| crystal | space group | system | method | mean electron effective mass [electron masses] |
|---|---|---|---|---|
| AgGaSSe | Cc | - | DFT-LDA | 0.09 |
| InScN2 | P3m1 | - | WC | 0.20 |
| Mo₃WS₄Se₄ | Cm | - | GFN1-xTB (tight binding) | 0.90 |
| antifluorite dilithium telluride | - | at 1 gigapascals | r2SCAN meta-GGA | 0.34 |
| GaScN₂ | P3m1 | (11-20) biaxial strain, ε = +1% | GGA-PBE | 0.21 |
| Al₂AsSb | P3m1 | ε_[0001] = +1%, uniaxial | PBE+D3(BJ) | 0.11 |
| CsSbO₂ | C2/c | - | GGA-PBE | 0.95 |
| PI3 | R-3 | at 4 GPa | GLLB-SC | 0.39 |